First-principles data

Formula  Case  Functional  Remark  Core-level Hf 4f7/2 binding energy (from the vacuum level of the adsorbate-free surface, calibrated to one measured line) [eV]
bare monoclinic HfO2(-111)  surface Hf atom (bonded to 6 O, and to N of the adsorbate; 1.0 Å below the adsorbate-free surface's top heavy atom; one of 3 alike) beside the adsorbed product of the step Hf(NEtMe)4 → Hf(NEtMe)3* + NEtMe*, coverage 0.76 per nm²  PBEsol ΔSCF on r2SCAN+rVV10 geometries  its lab check passed, but had no case like this; its calibration, in a metal, may not carry over; the product may have lower forms; less sure for a transition metal in a compound  21.21